Task: estimate the PBEsol+D3 result for the (11-20) surface of wurtzite MgSe in P63mc (6.3 Å film).
Answer: IP 6.0 eV

Q: What does PBEsol give for a β-mercury sulfide(110) slab in No. 216 (8.3 Å slab)?
A: The IP is 5.6 eV.
Experiment gives HgS (phase not stated) an ionisation energy of 5.9 eV (photoelectric threshold).

Q: What does PBE give for a (010) slab of aluminum tantalate (AlTaO₄) in No. 60 (5.6 Å slab)?
A: The IP is 7.5 eV.

Q: What does MS2 give for the (0001) surface of 4H-Ge in P63/mmc (20.0 Å film, hydrogen-capped)?
A: The IP is 4.5 eV.

Task: estimate the r2SCAN result for the (100) surface of Li3PS4 in I-42m (8.3 Å film).
Answer: IP 6.0 eV

Task: estimate the PBEsol result for a wurtzite gallium arsenide(10-10) slab (6.9 Å slab).
Answer: IP 4.9 eV
As measured, GaAs (F-43m) has an ionisation energy of 5.4 eV (clean surface prepared in UHV, approximate).

Task: estimate the PBE0@PBE result for the (10-10) surface of MgZnO2 in R-3m (4.3 Å film).
Answer: IP 5.9 eV

Task: estimate the PBEsol result for a (100) slab of thallium gallium diselenide (TlGaSe₂) in No. 140 (11.7 Å slab).
Answer: IP 5.4 eV

Q: What does HSE06@PBE give for a CuPt-ordered AlAs₂Ga(11-20) slab in No. 160 (8.0 Å slab)?
A: The IP is 5.5 eV.

Task: estimate the PBE+D3(BJ) result for a sheet of BiInSe2Te in R3m (3 layers) (remark: doubtful).
Answer: IP 5.3 eV

Task: estimate the HSE06@PBE result for a two-dimensional structure of silver fluorosulfate (AgSO₃F) in No. 12 (layer number N = 1).
Answer: IP 8.1 eV

Task: estimate the LDA result for a (11-20)-cut slab of gallium aluminum nitride (GaAlN₂) (about 8 Å thick, with indium in place of the outermost gallium).
Answer: IP 5.5 eV